## Bi3GaO [Pm-3m, No. 221]
DFT (r2SCAN) results
unit-cell edge length a: 4.963 Å
calculated density: 9.681 g/cm3
mean NN distance: 2.687 Å
mean Bi–neighbor distance (2 nearest neighbors): 2.481 Å

## Hf4RhZn [P4/mmm], +2% biaxial strain in the (001) plane
DFT (r2SCAN) results
unit-cell edge length a: 3.315 Å
c-axis length: 10.58 Å
calculated density: 12.60 g/cm3
mean NN distance: 2.871 Å
minimum first-shell coordination distance d_min of Hf: 2.842 Å
longest Hf–X distance (X = first-shell neighbor): 3.582 Å

## MgMnTeO6 [P312, No. 149]
DFT-PBEsol results
remark: not the ground state
unit-cell edge length a: 4.969 Å
c-axis length: 4.538 Å
calculated density: 5.181 g/cm3
mean NN distance: 1.925 Å

## SnGeSi6 [Pmm2], at 4 GPa
hybrid DFT (HSE06) results
unit-cell edge length a: 3.901 Å
unit-cell parameter b: 3.901 Å
c-axis length: 11.09 Å
calculated density: 3.541 g/cm3
mean NN distance: 2.367 Å
minimum first-shell coordination distance d_min of Ge: 2.380 Å

## Mg5SSe4 [Immm, No. 71], uniaxial strain ε = +1.2% along [010]
DFT (r2SCAN) results
unit-cell edge length a: 3.813 Å
unit-cell parameter b: 5.479 Å
c-axis length: 19.09 Å
calculated density: 3.910 g/cm3
mean NN distance: 2.675 Å
minimum first-shell coordination distance d_min of Se: 2.686 Å

## WO3 [P21/c]
DFT-PBEsol results
unit-cell edge length a: 5.347 Å
unit-cell parameter b: 5.298 Å
c-axis length: 7.709 Å
calculated density: 7.051 g/cm3
mean NN distance: 1.796 Å
lattice parameter β (conventional cell): 90.12 °
experimental value: WO3 (triclinic, P-1): density 7.16 g/cm³

## HfSn2O6 [P-31m]
DFT (r2SCAN) results
unit-cell edge length a: 5.255 Å
c-axis length: 4.549 Å
calculated density: 7.814 g/cm3
mean NN distance: 2.072 Å
minimum first-shell coordination distance d_min of Sn: 2.067 Å
longest Sn–X distance (X = first-shell neighbor): 2.067 Å

## SnTaNbO6 [Cm, No. 8], under biaxial strain of +1% in the (001) plane
hybrid DFT (HSE06) results
unit-cell edge length a: 10.05 Å
unit-cell parameter b: 3.877 Å
c-axis length: 7.659 Å
calculated density: 5.962 g/cm3
mean NN distance: 1.904 Å
minimum first-shell coordination distance d_min of Sn: 2.181 Å